r2SCAN+rVV10 run on Zn3Sn3P4 (space group P1) finished: net magnetic moment μ = 0.00 μB per atom
r2SCAN run on AlO3Sc perovskite finished: shear elastic modulus = 64 GPa, E-modulus = 165 GPa; vs measured: shear modulus 140 GPa (perovskite, isotropic aggregate)
r2SCAN run on Lu2O5Zn2 (space group C2/m, no. 12) finished: formation energy per atom = -2.80 eV atom⁻¹
r2SCAN run on AlHf2Ir2LiMgSn (space group R3m, no. 160) finished: volume per atom = 16.4 Å3/atom
PBEsol run on FeSi2Y (space group Cmcm, no. 63) finished: ρ = 5.23 g/cc, formation energy ΔE_cp relative to the most competing phases = 62 meV/atom, DOS at E_F = 0.66 per eV per atom
r2SCAN run on Ge2W (210) (space group Pnma, no. 62) finished: E_vac − E_F = 4.62 eV
r2SCAN+rVV10 run on OSeZn2 (space group P2_1, no. 4) finished: volume per atom = 17.0 Å3/atom
r2SCAN run on F6NbZr (space group Fm-3m, no. 225) finished: site magnetic moment (max.) = 1.50 μ_B, μ_0M = 0.00 T, energy by which FM order is favored over the best competing order = -17 meV per magnetic atom
r2SCAN+rVV10 run on Nb2O5Sn2 (space group P-1, no. 2) finished: net magnetic moment μ = 0.00 μB per atom
r2SCAN run on Ba2S5Y2 (space group C2/m, no. 12) finished: ρ = 3.87 g/cc, formation energy ΔE_cp relative to the most competing phases = 75 meV/atom, cohesive energy per atom = 5.41 eV atom⁻¹
r2SCAN run on O5PtY2 (space group P2_1/c, no. 14) finished: ρ = 7.44 g/cc, formation energy ΔE_cp relative to the most competing phases = 76 meV/atom, cohesive energy per atom = 6.19 eV atom⁻¹
r2SCAN+rVV10 run on MnRh3Sb4 (space group C2/m, no. 12) finished: site magnetic moment (max.) = 3.74 μ_B, μ_0M = 0.00 T, magnitude of the spin polarisation P at the Fermi energy = 0.00 %, energy by which FM order is favored over the best competing order = -39 meV per magnetic atom